Relaxed structures from a DFT study of Cl on C's site next to N on C's site in SiC (P63mc)

They can include metastable forms and reference structures, such as a clean host or a free molecule. Learned potentials proposed many of the starting structures, and made any amorphous part.

A periodic cell (C198ClNSi200, charge +2), relaxed in HSE06:
400
Lattice="15.3642 0 0 -7.6821 13.3058 0 0 0 20.1129" pbc="T T T"
Si 6.143 0 0.002
Si 9.217 0 0.004
Si 4.61 2.662 -0.001
Si 7.682 2.661 0.005
Si 10.752 2.661 -0.001
Si 6.146 5.323 0.002
Si 9.217 5.323 0.001
Si 4.61 7.983 -0.001
Si 7.682 7.984 -0.001
Si -0.002 10.644 -0.001
Si 3.072 10.643 0.001
Si 6.145 10.643 -0.002
C 3.074 0 1.882
C 6.147 0.003 1.888
C 9.221 0.003 1.891
C -1.535 2.661 1.88
C 1.543 2.662 1.879
C 4.616 2.663 1.886
C 7.688 2.662 1.893
C 10.757 2.663 1.885
C -3.073 5.327 1.881
C 0.004 5.327 1.878
C 3.079 5.325 1.882
C 6.15 5.323 1.889
C 9.222 5.323 1.889
C -4.611 7.987 1.882
C -1.535 7.989 1.877
C 1.541 7.986 1.881
C 4.613 7.984 1.886
C 7.685 7.984 1.886
C -6.146 10.646 1.883
C -3.073 10.647 1.883
C 0.002 10.647 1.885
C 3.075 10.644 1.887
C 6.148 10.644 1.886
C -7.681 13.304 1.879
C 4.611 13.303 1.883
Si 0.006 1.771 2.49
Si 3.084 1.772 2.498
Si 6.154 1.776 2.515
Si 9.226 1.777 2.519
Si 12.289 1.771 2.498
Si -1.535 4.44 2.489
Si 1.544 4.439 2.493
Si 4.616 4.437 2.51
Si 7.687 4.436 2.517
Si 10.757 4.435 2.511
Si -3.072 7.106 2.499
Si 0.002 7.106 2.494
Si 3.077 7.099 2.508
Si 6.15 7.097 2.513
Si 9.221 7.097 2.513
Si -4.609 9.761 2.508
Si -1.536 9.764 2.505
Si 1.538 9.761 2.509
Si 4.612 9.758 2.512
Si 7.684 9.757 2.512
Si -6.144 12.419 2.507
Si -3.07 12.421 2.509
Si 0.002 12.421 2.511
Si 3.074 12.418 2.511
Si 6.147 12.417 2.508
C 0.013 1.773 4.386
C 3.095 1.771 4.394
C 6.162 1.778 4.412
C 9.237 1.78 4.42
C 12.292 1.767 4.392
C -1.53 4.443 4.385
C 1.546 4.44 4.393
C 4.618 4.437 4.407
C 7.692 4.436 4.412
C 10.766 4.436 4.409
C -3.067 7.114 4.389
C 0.004 7.115 4.39
C 3.078 7.099 4.405
C 6.152 7.097 4.408
C 9.226 7.095 4.409
C -4.608 9.765 4.402
C -1.534 9.769 4.398
C 1.539 9.762 4.403
C 4.613 9.758 4.406
C 7.686 9.757 4.406
C -6.143 12.423 4.404
C -3.068 12.424 4.403
C 0.004 12.424 4.403
C 3.074 12.417 4.403
C 6.15 12.419 4.405
Si 6.153 0.003 5.024
Si 9.222 0 5.024
Si 1.565 2.654 4.964
Si 4.63 2.664 5.02
Si 7.701 2.665 5.037
Si 10.775 2.665 5.04
Si 13.825 2.652 4.953
Si -3.068 5.347 4.992
Si 0.007 5.348 4.962
Si 3.086 5.328 5.016
Si 6.158 5.324 5.027
Si 9.228 5.32 5.031
Si -4.607 7.992 5.017
Si -1.535 8.002 5.009
Si 1.545 7.994 5.016
Si 4.618 7.985 5.023
Si 7.689 7.982 5.026
Si -6.145 10.647 5.022
Si 3.076 10.646 5.022
Si 6.15 10.642 5.023
Si -3.071 10.651 5.019
Si 0.003 10.652 5.019
Si -7.68 13.304 5.016
Si -4.602 13.303 5.017
Si 4.608 13.298 5.018
C -0.003 0.009 6.916
C 3.078 0.006 6.91
C 6.151 0.003 6.913
C 9.22 0 6.907
C -1.526 2.656 6.854
C 1.57 2.659 6.882
C 4.631 2.662 6.914
C 7.717 2.662 6.93
C 0.012 5.348 6.883
C 3.086 5.325 6.917
C 6.162 5.32 6.917
C 9.237 5.312 6.924
C -3.056 5.37 6.873
C -4.604 7.996 6.907
C -1.525 8.006 6.899
C 1.542 7.99 6.909
C 4.618 7.983 6.913
C 7.692 7.979 6.914
C 3.073 10.644 6.911
C 6.15 10.642 6.912
C -6.146 10.652 6.912
C -3.07 10.654 6.908
C 0.002 10.653 6.907
C 4.606 13.299 6.905
C 10.818 2.669 6.956
Si 0.017 3.554 7.178
Si 1.542 0.878 7.521
Si 4.62 0.886 7.538
Si 7.69 0.884 7.546
Si 10.751 0.87 7.55
Si 13.81 0.881 7.526
Si 6.179 3.548 7.544
Si 3.109 3.554 7.523
Si 12.362 3.625 7.488
Si -1.529 6.249 7.512
Si 1.56 6.228 7.522
Si 4.632 6.213 7.541
Si 7.702 6.204 7.545
Si 10.76 6.225 7.525
Si -3.071 8.885 7.532
Si 0.008 8.889 7.534
Si 3.085 8.874 7.536
Si 6.158 8.867 7.541
Si 9.221 8.876 7.538
Si -4.609 11.533 7.534
Si -1.534 11.537 7.54
Si 1.537 11.531 7.543
Si 4.611 11.521 7.538
Si 7.679 11.533 7.54
Si 9.27 3.537 7.575
N 12.692 3.87 9.187
C 10.677 0.743 9.426
C 1.535 0.88 9.426
C 4.607 0.886 9.435
C 7.672 0.874 9.441
C 13.751 0.903 9.41
Cl 0.022 3.54 9.433
C 6.199 3.544 9.439
C 3.129 3.554 9.429
C 1.572 6.236 9.427
C 4.632 6.204 9.435
C 7.719 6.188 9.438
C 10.786 6.21 9.417
C -1.503 6.308 9.419
C -3.078 8.89 9.427
C 0.011 8.885 9.431
C 3.092 8.867 9.43
C 6.163 8.857 9.433
C 9.22 8.875 9.43
C -4.616 11.529 9.428
C -1.542 11.531 9.435
C 1.518 11.49 9.437
C 4.607 11.488 9.431
C 7.668 11.555 9.432
C 9.329 3.499 9.477
Si -3.017 5.387 10.006
Si 15.314 0.029 10.056
Si 7.731 2.641 10.076
Si 4.681 2.653 10.064
Si 3.109 5.334 10.071
Si 6.177 5.318 10.063
Si 9.264 5.294 10.067
Si -4.608 7.991 10.052
Si 1.56 8.034 10.061
Si 4.627 7.982 10.059
Si 7.698 7.97 10.057
Si -1.536 8.065 10.063
Si -0.01 10.643 10.063
Si 3.066 10.632 10.06
Si 6.148 10.631 10.057
Si -3.079 10.654 10.058
Si 9.206 10.652 10.056
Si 1.483 13.241 10.069
Si 4.559 13.239 10.052
Si -4.593 13.276 10.06
Si -1.541 13.3 10.065
Si 10.734 2.411 10.239
Si 1.831 2.513 10.165
Si 13.061 2.467 10.201
Si 0.017 5.672 10.168
C 3.061 0 11.942
C 15.339 0.01 11.931
C 4.604 2.659 11.946
C 13.759 2.677 11.938
C 3.077 5.325 11.943
C 6.149 5.319 11.946
C 9.218 5.317 11.947
C 12.278 5.297 11.892
C -1.546 7.989 11.944
C 1.533 7.987 11.944
C 4.61 7.982 11.942
C 7.682 7.98 11.941
C 10.748 7.982 11.935
C -3.085 10.645 11.942
C -0.016 10.636 11.949
C 3.064 10.638 11.945
C 6.139 10.642 11.941
C 9.207 10.649 11.939
C 4.583 13.3 11.946
C 1.533 2.663 11.955
C 7.664 2.65 11.959
C -0.006 5.336 11.958
C -1.552 13.3 11.95
C 1.506 13.286 11.961
C 10.663 2.62 12.083
Si -0.049 1.776 12.548
Si 9.154 1.742 12.644
Si 3.088 1.758 12.606
Si 6.136 1.766 12.586
Si 12.234 1.756 12.636
Si -1.571 4.434 12.571
Si 4.618 4.435 12.581
Si 7.681 4.427 12.582
Si 10.729 4.416 12.586
Si 1.55 4.45 12.581
Si -3.088 7.09 12.559
Si -0.007 7.134 12.606
Si 3.077 7.105 12.579
Si 6.147 7.094 12.576
Si 9.213 7.092 12.574
Si -4.621 9.758 12.572
Si -1.552 9.763 12.585
Si 1.528 9.764 12.582
Si 4.604 9.756 12.576
Si 7.674 9.755 12.573
Si -6.165 12.42 12.57
Si -3.083 12.413 12.581
Si -0.021 12.404 12.59
Si 3.049 12.408 12.586
Si 6.123 12.414 12.574
C -0.018 1.78 14.442
C 3.064 1.773 14.475
C 6.131 1.769 14.473
C 9.184 1.751 14.516
C 12.276 1.759 14.503
C -1.546 4.435 14.455
C 1.529 4.437 14.458
C 4.604 4.433 14.466
C 7.678 4.428 14.471
C 10.751 4.43 14.472
C -3.081 7.086 14.45
C -0.007 7.099 14.475
C 3.067 7.096 14.464
C 6.141 7.093 14.464
C 9.212 7.092 14.462
C -4.619 9.755 14.46
C -1.549 9.754 14.469
C 1.527 9.755 14.469
C 4.602 9.755 14.464
C 7.675 9.755 14.462
C -6.159 12.421 14.457
C -3.086 12.416 14.467
C -0.017 12.408 14.477
C 3.058 12.413 14.475
C 6.133 12.416 14.462
Si 15.35 0.001 15.079
Si 1.521 2.66 15.083
Si 4.604 2.661 15.098
Si 7.663 2.656 15.111
Si 10.733 2.651 15.104
Si 13.814 2.659 15.092
Si -0.01 5.321 15.088
Si 3.071 5.323 15.089
Si 6.144 5.321 15.091
Si 9.213 5.319 15.092
Si 12.281 5.319 15.091
Si -1.552 7.982 15.09
Si 1.535 7.986 15.095
Si 4.607 7.983 15.089
Si 7.677 7.981 15.087
Si 10.746 7.98 15.082
Si -3.085 10.642 15.091
Si -0.012 10.639 15.096
Si 3.065 10.64 15.094
Si 6.139 10.641 15.087
Si 9.209 10.643 15.084
Si -4.621 13.299 15.092
Si -1.549 13.301 15.097
Si 1.518 13.289 15.114
Si 4.596 13.292 15.105
C 3.065 -0.001 16.972
C 15.357 0.002 16.964
C 1.528 2.661 16.965
C 4.603 2.661 16.977
C 7.67 2.661 16.988
C 10.745 2.659 16.983
C 13.822 2.662 16.972
C -0.005 5.321 16.968
C 3.068 5.321 16.97
C 6.141 5.321 16.974
C 9.213 5.32 16.974
C 12.287 5.321 16.971
C -1.544 7.981 16.97
C 1.533 7.982 16.974
C 4.606 7.982 16.972
C 7.678 7.982 16.97
C 10.751 7.981 16.966
C -3.08 10.644 16.972
C -0.006 10.641 16.977
C 3.067 10.64 16.976
C 6.14 10.643 16.97
C 9.213 10.645 16.967
C -1.544 13.304 16.978
C 1.528 13.296 16.99
C 4.602 13.298 16.982
Si 1.529 0.886 17.597
Si 4.603 0.886 17.604
Si 7.675 0.884 17.611
Si 10.747 0.882 17.609
Si 13.821 0.885 17.6
Si -0.006 3.547 17.599
Si 3.067 3.547 17.599
Si 6.139 3.549 17.61
Si 9.21 3.548 17.609
Si 12.283 3.547 17.602
Si -1.542 6.208 17.599
Si 1.533 6.208 17.599
Si 4.607 6.209 17.601
Si 7.678 6.209 17.603
Si 10.749 6.209 17.6
Si -3.08 8.87 17.599
Si -0.006 8.868 17.601
Si 3.071 8.868 17.603
Si 6.143 8.869 17.6
Si 9.214 8.87 17.597
Si -4.616 11.53 17.6
Si -1.543 11.529 17.604
Si 1.531 11.525 17.611
Si 4.605 11.526 17.606
Si 7.676 11.531 17.596
C 1.534 0.887 19.487
C 4.607 0.887 19.493
C 7.679 0.887 19.5
C 10.753 0.886 19.497
C 13.826 0.886 19.489
C -0.001 3.549 19.489
C 3.072 3.548 19.489
C 6.144 3.549 19.499
C 9.216 3.549 19.497
C 12.289 3.549 19.491
C -1.538 6.21 19.488
C 1.536 6.209 19.488
C 4.61 6.209 19.491
C 7.681 6.209 19.493
C 10.752 6.21 19.49
C -3.076 8.871 19.489
C -0.001 8.87 19.49
C 3.073 8.869 19.492
C 6.145 8.87 19.491
C 9.216 8.871 19.488
C -4.612 11.532 19.49
C -1.539 11.532 19.494
C 1.535 11.529 19.499
C 4.608 11.528 19.494
C 7.68 11.532 19.487
Si 3.07 -0.001 20.108
Si 1.537 2.661 20.104
Si 13.826 2.661 20.104
Si 0 5.324 20.103
Si 3.074 5.323 20.107
Si 12.288 5.324 20.106
Si -1.538 7.986 20.105
Si 1.537 7.984 20.107
Si 10.752 7.985 20.108
Si -3.076 10.645 20.109
Si 9.216 10.645 20.108
Si 4.608 13.303 20.11
Si 7.68 13.304 20.105

A periodic cell (C198ClNSi200, charge +1, net moment 1 μB), relaxed in HSE06:
400
Lattice="15.3642 0 0 -7.6821 13.3058 0 0 0 20.1129" pbc="T T T"
Si 6.143 0 0.001
Si 9.217 0 0.003
Si 4.609 2.662 -0.002
Si 7.682 2.661 0.005
Si 10.753 2.661 -0.001
Si 6.146 5.323 0.002
Si 9.217 5.323 0.001
Si 4.61 7.983 -0.002
Si 7.682 7.984 -0.001
Si -0.002 10.644 -0.001
Si 3.072 10.643 0.001
C 3.073 0 1.881
C 6.147 0.003 1.887
C 9.221 0.003 1.89
C -1.535 2.662 1.879
C 1.542 2.662 1.879
C 4.615 2.663 1.885
C 7.688 2.663 1.892
C 10.757 2.663 1.885
C -3.073 5.327 1.881
C 0.004 5.327 1.877
C 3.078 5.325 1.881
C 6.15 5.324 1.889
C 9.222 5.324 1.888
C -4.611 7.987 1.881
C -1.535 7.989 1.877
C 1.54 7.987 1.88
C 4.613 7.984 1.885
C 7.685 7.984 1.886
C -6.146 10.646 1.883
C -3.074 10.648 1.882
C 0.001 10.647 1.884
C 3.075 10.644 1.886
C 6.148 10.644 1.885
C -7.681 13.304 1.879
C 4.611 13.304 1.883
Si 0.006 1.772 2.493
Si 3.082 1.773 2.501
Si 6.153 1.776 2.516
Si 9.225 1.777 2.52
Si 12.29 1.772 2.501
Si -1.535 4.44 2.492
Si 1.543 4.439 2.496
Si 4.615 4.437 2.511
Si 7.687 4.436 2.518
Si 10.757 4.436 2.512
Si -3.072 7.106 2.5
Si 0.002 7.106 2.496
Si 3.077 7.1 2.508
Si 6.15 7.097 2.514
Si 9.221 7.097 2.514
Si -4.609 9.762 2.509
Si -1.536 9.764 2.506
Si 1.538 9.761 2.509
Si 4.612 9.758 2.512
Si 7.684 9.758 2.513
Si -6.144 12.419 2.508
Si -3.071 12.421 2.51
Si 0.002 12.421 2.511
Si 3.074 12.418 2.511
Si 6.147 12.418 2.508
C 0.012 1.774 4.386
C 3.093 1.773 4.395
C 6.162 1.778 4.41
C 9.236 1.78 4.419
C 12.294 1.768 4.393
C -1.531 4.443 4.386
C 1.545 4.441 4.393
C 4.618 4.438 4.406
C 7.692 4.436 4.412
C 10.766 4.436 4.408
C -3.068 7.114 4.389
C 0.004 7.114 4.39
C 3.078 7.101 4.402
C 6.152 7.097 4.408
C 9.225 7.095 4.409
C -4.608 9.765 4.402
C -1.534 9.769 4.398
C 1.539 9.763 4.402
C 4.612 9.758 4.405
C 7.686 9.758 4.406
C -6.143 12.423 4.403
C -3.068 12.424 4.402
C 0.004 12.423 4.401
C 3.074 12.418 4.402
C 6.148 12.418 4.402
Si 0.001 -0.001 5.017
Si 3.079 -0.001 5.021
Si 6.153 0.003 5.024
Si 9.222 0 5.025
Si 1.562 2.656 4.976
Si 4.628 2.664 5.024
Si 7.7 2.664 5.039
Si 10.775 2.665 5.041
Si 13.828 2.655 4.963
Si -3.068 5.347 4.995
Si 0.007 5.346 4.971
Si 3.085 5.329 5.016
Si 6.156 5.324 5.029
Si 9.227 5.32 5.032
Si -4.607 7.993 5.019
Si -1.535 8.002 5.011
Si 1.544 7.994 5.017
Si 4.617 7.986 5.025
Si 7.688 7.983 5.028
Si -6.144 10.648 5.025
Si 3.076 10.646 5.023
Si 6.15 10.643 5.024
Si -3.071 10.652 5.021
Si 0.003 10.653 5.021
Si 4.609 13.299 5.019
C -0.006 0.008 6.908
C 3.076 0.007 6.908
C 6.153 0.003 6.908
C 9.219 0 6.906
C -1.525 2.659 6.86
C 1.565 2.661 6.885
C 4.63 2.663 6.912
C 7.716 2.663 6.93
C 0.011 5.35 6.883
C 3.085 5.329 6.909
C 6.16 5.32 6.917
C 9.236 5.312 6.923
C -3.058 5.37 6.873
C -4.604 7.997 6.907
C -1.527 8.007 6.899
C 1.541 7.991 6.908
C 4.617 7.983 6.913
C 7.692 7.979 6.915
C 3.073 10.645 6.911
C 6.149 10.642 6.911
C -6.146 10.653 6.913
C -3.071 10.656 6.908
C 0.002 10.653 6.907
C 4.605 13.3 6.905
C 10.815 2.669 6.953
Si 0.017 3.558 7.23
Si 1.536 0.878 7.528
Si 4.621 0.886 7.54
Si 7.689 0.884 7.548
Si 13.811 0.883 7.527
Si 3.105 3.558 7.531
Si 12.359 3.624 7.49
Si -1.529 6.248 7.515
Si 1.56 6.227 7.525
Si 4.629 6.212 7.543
Si 7.7 6.203 7.548
Si 10.759 6.226 7.526
Si -3.071 8.887 7.534
Si 0.007 8.888 7.535
Si 3.084 8.874 7.538
Si 6.156 8.867 7.542
Si 9.221 8.878 7.54
Si -4.608 11.537 7.543
Si -1.534 11.538 7.541
Si 1.536 11.531 7.544
Si 4.611 11.522 7.54
Si 7.679 11.535 7.542
Si 10.751 0.87 7.55
Si 6.176 3.546 7.552
Si 9.268 3.537 7.577
N 12.664 3.868 9.19
C 10.678 0.744 9.425
C 1.521 0.853 9.41
C 4.62 0.878 9.426
C 7.675 0.873 9.441
C 13.751 0.903 9.409
C 6.201 3.539 9.443
Cl 0.042 3.551 9.434
C 3.143 3.577 9.414
C 1.569 6.239 9.427
C 4.632 6.207 9.435
C 7.717 6.188 9.439
C 10.782 6.213 9.417
C -1.508 6.309 9.418
C -3.077 8.89 9.428
C 0.011 8.886 9.431
C 3.09 8.867 9.431
C 6.162 8.858 9.434
C 9.22 8.877 9.431
C -4.61 11.53 9.434
C -1.54 11.53 9.435
C 1.518 11.491 9.437
C 4.606 11.489 9.432
C 7.666 11.553 9.433
C 9.331 3.5 9.477
Si -3.02 5.389 10.004
Si 15.319 0.033 10.051
Si 4.659 2.644 10.073
Si 7.73 2.642 10.076
Si 3.104 5.33 10.065
Si 6.173 5.312 10.062
Si 9.262 5.293 10.066
Si -4.609 7.994 10.051
Si 1.557 8.027 10.06
Si 4.627 7.98 10.059
Si 7.697 7.97 10.057
Si -1.536 8.061 10.062
Si -0.011 10.642 10.063
Si 3.067 10.632 10.06
Si 6.149 10.632 10.057
Si -6.154 10.658 10.055
Si -3.081 10.656 10.058
Si 1.484 13.243 10.069
Si 4.561 13.244 10.051
Si -4.596 13.301 10.07
Si -1.54 13.3 10.062
Si 10.741 2.415 10.237
Si 13.073 2.47 10.199
Si 0.014 5.639 10.151
Si 2.023 2.397 10.253
C 15.34 0.013 11.931
C 13.756 2.677 11.94
C 3.074 5.323 11.943
C 6.149 5.321 11.946
C 9.218 5.317 11.947
C 12.278 5.298 11.892
C -1.546 7.989 11.944
C 1.534 7.987 11.944
C 4.609 7.982 11.943
C 7.681 7.98 11.941
C 10.748 7.983 11.935
C -3.082 10.642 11.943
C -0.014 10.635 11.949
C 3.064 10.638 11.945
C 6.138 10.643 11.942
C 9.205 10.647 11.939
C 4.583 13.299 11.946
C 7.668 2.649 11.959
C 1.515 2.672 11.989
C 4.619 2.667 11.958
C -0.009 5.339 11.953
C -4.62 13.288 11.955
C -1.551 13.3 11.951
C 1.507 13.285 11.961
C 10.665 2.621 12.082
Si -0.046 1.786 12.549
Si 9.156 1.743 12.641
Si 3.085 1.76 12.575
Si 6.137 1.77 12.587
Si 12.235 1.758 12.631
Si -1.566 4.433 12.566
Si 1.541 4.444 12.58
Si 4.618 4.433 12.581
Si 7.679 4.425 12.58
Si 10.73 4.417 12.584
Si -3.087 7.09 12.556
Si -0.007 7.129 12.597
Si 3.075 7.1 12.576
Si 6.147 7.094 12.573
Si 9.213 7.092 12.572
Si -4.621 9.761 12.57
Si -1.552 9.761 12.582
Si 1.528 9.762 12.58
Si 4.604 9.756 12.574
Si 7.675 9.755 12.57
Si -6.162 12.42 12.57
Si -3.085 12.41 12.582
Si -0.022 12.405 12.588
Si 3.05 12.408 12.585
Si 6.126 12.417 12.571
C -0.02 1.778 14.446
C -3.081 7.086 14.45
C 3.069 1.769 14.47
C 6.135 1.767 14.476
C 9.185 1.751 14.515
C 12.276 1.759 14.502
C -1.546 4.435 14.455
C 1.53 4.44 14.462
C 4.604 4.434 14.469
C 7.678 4.427 14.471
C 10.751 4.43 14.472
C -0.007 7.099 14.472
C 3.068 7.096 14.464
C 6.142 7.093 14.464
C 9.213 7.092 14.462
C -4.618 9.755 14.46
C -1.548 9.753 14.469
C 1.528 9.755 14.469
C 4.602 9.755 14.464
C 7.675 9.754 14.461
C -6.16 12.421 14.461
C -3.083 12.414 14.471
C -0.016 12.408 14.477
C 3.059 12.413 14.475
C 6.133 12.416 14.462
Si 15.351 0.002 15.079
Si 1.527 2.657 15.075
Si 4.601 2.658 15.092
Si 7.664 2.655 15.109
Si 10.734 2.651 15.1
Si 13.816 2.658 15.089
Si -0.008 5.32 15.086
Si 3.07 5.323 15.089
Si 6.142 5.32 15.09
Si 9.212 5.319 15.089
Si 12.283 5.319 15.088
Si -1.55 7.981 15.086
Si 1.535 7.984 15.091
Si 4.607 7.982 15.086
Si 7.677 7.981 15.085
Si 10.747 7.98 15.08
Si -3.084 10.642 15.089
Si -0.011 10.638 15.094
Si 3.066 10.64 15.091
Si 6.139 10.641 15.084
Si 9.209 10.645 15.082
Si -4.619 13.303 15.087
Si -1.548 13.3 15.096
Si 1.518 13.289 15.111
Si 4.598 13.293 15.102
C 15.357 0.001 16.966
C 1.529 2.66 16.963
C 4.604 2.661 16.976
C 7.671 2.661 16.989
C 10.745 2.659 16.982
C 13.822 2.662 16.972
C -0.006 5.321 16.968
C 3.069 5.322 16.971
C 6.142 5.321 16.974
C 9.214 5.32 16.974
C 12.287 5.321 16.971
C -1.544 7.98 16.969
C 1.533 7.981 16.973
C 4.606 7.981 16.971
C 7.678 7.981 16.97
C 10.751 7.981 16.966
C -3.079 10.643 16.973
C -0.006 10.64 16.977
C 3.068 10.64 16.976
C 6.141 10.642 16.97
C 9.213 10.644 16.967
C -4.616 13.304 16.972
C -1.543 13.303 16.979
C 1.528 13.296 16.99
C 4.602 13.299 16.982
Si 1.53 0.886 17.595
Si 4.603 0.886 17.602
Si 7.675 0.884 17.61
Si 10.748 0.882 17.607
Si 13.822 0.885 17.599
Si -0.005 3.547 17.596
Si 3.067 3.546 17.597
Si 6.139 3.549 17.609
Si 9.211 3.547 17.608
Si 12.284 3.547 17.601
Si -1.542 6.208 17.598
Si 1.533 6.208 17.598
Si 4.607 6.208 17.6
Si 7.678 6.208 17.601
Si 10.75 6.209 17.598
Si -3.079 8.869 17.598
Si -0.005 8.868 17.599
Si 3.071 8.868 17.601
Si 6.143 8.869 17.599
Si 9.214 8.87 17.596
Si -4.616 11.53 17.599
Si -1.542 11.529 17.603
Si 1.531 11.525 17.61
Si 4.605 11.526 17.604
Si 7.677 11.531 17.595
C 1.534 0.887 19.487
C 4.607 0.887 19.493
C 7.68 0.887 19.499
C 10.753 0.886 19.497
C 13.825 0.887 19.489
C -0.001 3.549 19.488
C 3.072 3.548 19.489
C 6.144 3.549 19.498
C 9.216 3.549 19.497
C 12.289 3.549 19.491
C -1.538 6.21 19.488
C 1.536 6.209 19.488
C 4.61 6.209 19.492
C 7.681 6.209 19.493
C 10.752 6.21 19.49
C -3.076 8.871 19.489
C -0.001 8.87 19.489
C 3.073 8.869 19.491
C 6.145 8.87 19.491
C 9.216 8.871 19.488
C -4.612 11.531 19.49
C -1.539 11.531 19.494
C 1.535 11.529 19.498
C 4.608 11.529 19.494
C 7.68 11.531 19.487
Si 3.07 0 20.108
Si 15.363 -0.001 20.105
Si 1.537 2.661 20.104
Si 13.826 2.661 20.105
Si 0 5.324 20.103
Si 3.074 5.323 20.107
Si 12.288 5.324 20.107
Si -1.538 7.985 20.105
Si 1.537 7.984 20.107
Si 10.752 7.985 20.108
Si -3.076 10.645 20.109
Si 6.145 10.643 20.111
Si 9.216 10.645 20.108
Si 4.608 13.304 20.11
